First-principles data

Ga vacancy near the interface of amorphous SiO2 on amorphous InGaZnO4 (model 2), 2.4 angstroms inside the InGaZnO4 (amorphous) from interface 1 by DFT-HSE06 (remark: one site in one model; a metastable level; the glass itself may hold the carrier; the defect moves or rebonds away from this site; includes a wider rearrangement of the stack; the carrier is trapped on other atoms nearby; this method missed its lab check) → defect level (-1/-2) above E_V of a-InGaZnO4 2.22 eV
V_O–S complex near the a-Al2O3/a-InGaZnO4 interface, 0.2 angstroms inside the InGaZnO4 (amorphous) from interface 1 by DFT-HSE06 (remark: one site in one model; the glass itself may hold the carrier; the passivant doesn't stay bonded at the defect; the defect moves or rebonds away from this site; includes a wider rearrangement of the stack; an unsure charge correction; its depth differs with its charge; this method missed its lab check) → defect level (+6/+4) above E_V of a-InGaZnO4 2.08 eV